When a surface Ir atom (bonded to 9 Ir, and to Ta of the adsorbate; 0.1 Å above the adsorbate-free surface's top heavy atom) beside intact adsorbed TaF5 on Ir(111) (clean surface) (adsorbed at an areal density of 0.98/nm²) is calculated with r2SCAN on r2SCAN+rVV10 geometries, the Bader effective charge of iridium in the ground state is -0.42 e and the q_Bader(Ir) with the core hole (hole charge included) is -0.54 e. We ran r2SCAN ΔSCF on HSE06 geometries on an O atom (bonded to 1 H at 0.97 Å and 2 Hf at 2.24 to 2.31 Å; bonded to the added H; 0.3 Å into the amorphous HfO2 from the interface) at an O vacancy with added 2 H (charge +4; 0.5 Å into the amorphous InGaZn4O7 from the interface) in a stack of a-HfO2 on a-InGaZn4O7 (remark: atoms' shifts narrowly missed their lab check; one small model of the interface; includes a wider rearrangement of the stack; an unsure alignment; atoms move off their sites; the passivant doesn't stay bonded at the defect; the defect has rebonded away from its first site) and found that its O 1s binding energy shift relative to the average inside the defect-free amorphous HfO2 is 2.40 eV. When the reaction Rh(MeCp)(chd)* → Rh(chd)* + (MeCp)* on Rh(111) precovered with 1.3 (MeCp) per nm² (1.57 nm² cell, chd: 1,3-cyclohexadiene) is calculated with RPBE//rev-vdW-DF2 (remark: any barrier to entering the layer is left out; the saddle is mainly another motion than the bond's breaking), the saddle-point energy with respect to the gaseous reactant is 1.86 eV. We ran HSE06 hybrid DFT on a near-interface O vacancy complexed with 2 H atoms at o-Hf0.5Zr0.5O2(100)/a-Al2O3 (z = 0.0 Å into amorphous Al2O3, with z = 0 at interface 1) (remark: one site in one model; a lower structure may be missing; the passivant doesn't stay bonded at the defect; a nearby site is lower; a lower state of another sort isn't counted; its depth differs with its charge; not checked against measurements) and found that its binding energy (positive if bound) relative to 2 free H atoms (Fermi level at the VBM of orthorhombic Hf0.5Zr0.5O2) is 10.63 eV and its binding energy (positive if bound) relative to 2 free H atoms (Fermi level at mid-gap of orthorhombic Hf0.5Zr0.5O2) is 5.06 eV. We ran r2SCAN on HSE06 geometries on a Cd-for-Ga substitution in monoclinic Ga2O3 (charge 0, spin 1/2, on the Ga site with 6 O at a mean 2.00 Å, about C1 symmetry, nucleus: Ga with 4 O at 1.82 to 1.88 Å, 1.88 Å from the atom with the most spin) (remark: the isotropic part lacks core polarization; in a test radical the isotropic part was over 25% off the all-electron value) and found that its Fermi contact term for ⁶⁹Ga is -54.5 MHz and its b(⁶⁹Ga) (axial hf term, A∥ = a + 2b) is 1.43 MHz. We ran HSE06 hybrid DFT on a Ni-for-Ti substitution in anatase TiO2 (space group I4_1/amd) (charge -2, spin 1, about D2d symmetry, nucleus: O with 2 Ti at 1.86 to 1.87 Å and 1 Ni at 2.09 Å, 2.09 Å from the atom with the most spin, mean of 2 alike) and found that its ¹⁷O A-tensor eigenvalue of smallest magnitude is -13.4 MHz, its intermediate-magnitude principal value of the ¹⁷O hyperfine tensor is -13.7 MHz, its ¹⁷O A-tensor eigenvalue of largest magnitude is -27.0 MHz and its core contribution to the ¹⁷O Fermi contact term is 2.92 MHz. We ran r2SCAN meta-GGA on an O atom (bonded to 3 In and 1 Zn; 3.54 Å from the defect) at interstitial H (charge -1; as a hydroxyl; nearest metals Zn at 2.2 Å, Zn at 2.4 Å, Zn at 2.5 Å, In at 2.7 Å and In at 2.7 Å) in amorphous In-Zn oxide (In:Zn = 1:2) (remark: such values missed their lab check; a learned potential made the glass; metals trap two of the electrons, and in HSE06 such forms are almost never as stable as charge +1; includes a lasting rearrangement of the glass; the sign means little, as η is near 1) and found that its ¹⁷O C_Q is 1.85 MHz and its asymmetry parameter η of the electric field gradient tensor is 0.99. When interstitial H near the interface of amorphous SiO2 on β-Ga2O3(-201) (1.6 Å into the amorphous SiO2 from interface 2, bonded to 1 O at charge +1, bonded to 1 Ga at charge -1) is calculated with r2SCAN meta-GGA (remark: one site in one model; the H stays a proton, with its electrons on the stack's own atoms; its depth differs with its charge; the same calculation in HSE06 missed its lab check), the defect effective U parameter centered on charge state 0 is -4.17 eV. We ran PBE0-D3(BJ)//ωB97X-D3(BJ) on the homogeneous gas-phase protolytic reaction between W(OH)Cl5 and H2O producing W(OH)2Cl4 and HCl (remark: the same calculation in ωB97M-V missed its lab check on activation energies) and found that its activation enthalpy at 298 K relative to the separated reactants on the singlet surface is 62.9 kJ/mol. We ran r2SCAN + Landauer transport on Mn substituting for Cu at the Σ5 (310)[001] symmetric tilt grain boundary in θ-CuAl2 (boundary loaded with 2.2 solute atoms per nm²) (remark: this method missed its lab check on pure metals' clean boundaries; may include another fault beside the boundary; the solute hardly binds there; the solute's site lies off the boundary plane; the functionals differ widely on the added resistance; what a magnetic solute adds depends strongly on the functional; the functionals differ on the solute's moment; may not be converged) and found that its solute contribution to the specific grain boundary resistance is 0.194 fΩ m², its areal resistance is 0.697 fΩ m², its mean electron reflection probability is 39.2 % and its ballistic Landauer conductance per unit area is 0.5621 ×10¹⁵ S/m². When a Zn atom (bonded to 5 O; to 4 O without the defect; 3.43 Å from the defect) at interstitial H (charge +1; as a hydroxyl; nearest metals Ga at 2.4 Å, Ga at 2.8 Å, Ga at 2.8 Å, Zn at 2.8 Å and Ga at 2.9 Å) in amorphous mixed oxide of indium, gallium and zinc in the atomic proportions 1:2:1 is calculated with r2SCAN meta-GGA (remark: not checked against measurements; a learned potential made the glass; includes a lasting rearrangement of the glass; without the cell's charged background, about 0.2 eV higher per unit of positive charge; with the core hole its sign may differ), the initial-state ΔBE(Zn 1s) vs. the Zn mean in the defect-free film is 0.23 eV and the Zn 1s binding energy shift without final-state effects, relative to the same atom in the absence of the defect is 0.09 eV. We ran GGA-PBEsol on the IrAl(110)/O-terminated α-quartz SiO2(0001) coincidence interface with Ti substituted on Al sites (one solute atom per 1.27 nm², with SiO2 strained 1.4% and -0.6% to fit a 10:6 surface-cell match at 0° rotation) (remark: the same calculation in r2SCAN missed its lab check; an idealized interface, with no sites tried inside the SiO2; the partner has distorted; the conductor would break within itself first; the fracture surfaces are metastable; the bare oxygen-rich face may have a lower form) and found that its solute-induced change in the work of separation per solute atom in the Rice-Wang model, solute on the IrAl side after fracture (negative = embrittling) is 0.51 eV. We ran HISS + transition-state theory with r2SCAN prefactors on interstitial H in a non-crystalline In-Al-Zn mixed oxide (In:Al:Zn = 3:1:2 by moles of metal) (mean over samples) (remark: a learned potential made the glass; the activation energy is too high, to judge by measurements on In-Ga-Zn oxides) and found that its E_a from an Arrhenius fit of the defect diffusivity over 100–400 °C, charge state +1 is 1.35 eV. When a C atom (in C2H6AlO; bonded to 3 H and O) of the adsorbed product of the step O-AlMe2* + H2O2 → O-AlMe(OMe)* + H2O (earlier: AlMe3 monomer binds at O-H and loses Me as CH4) on hydroxylated α-Al2O3(0001) (15.3 bridging OH/nm²) (adsorbed at an areal density of 0.73/nm²) is calculated with HSE06 ΔSCF on r2SCAN+rVV10 geometries (remark: its lab check passed, but had no case like this; the product may have lower forms), the C 1s core ionization energy (relative to the vacuum level of the surface with no adsorbate, calibrated using one experimental peak) is 290.49 eV. We ran HSE06 hybrid DFT on an Ag-for-Al substitution in ScAl7N8 (space group Cm) (ordered compound, not a random alloy, Wyckoff site 2a, 4 × N at d_avg = 1.91 Å) (remark: less sure for a partly filled d or f shell; the host's gap may be too narrow) and found that its ε(0/+) − E_v is 0.78 eV, its E_c − ε(0/+) is 4.56 eV, its ε(-/0) − E_v is 1.53 eV, its E_c − ε(-/0) is 3.82 eV, its ε(2-/-) − E_v is 2.25 eV and its E_c − ε(2-/-) is 3.10 eV. When CH3C(CH2)NCHCH(ads) → CH2C(CH2)NCHCH(ads) + H(ads) on NiSi(010) (Ni/Si termination, b < a < c) is calculated with harmonic transition-state theory on optB88-vdW//rev-vdW-DF2 (remark: the same calculation in rev-vdW-DF2 missed its lab check on barriers), the log10 k_fwd (s⁻¹) at 200 °C is 5.4, the log10 k_fwd (s⁻¹) at 300 °C is 6.6, the log10 k_fwd (s⁻¹) at 400 °C is 7.5 and the log10 k_b (s⁻¹ per site, unit coverages) at 300 °C is 5.7.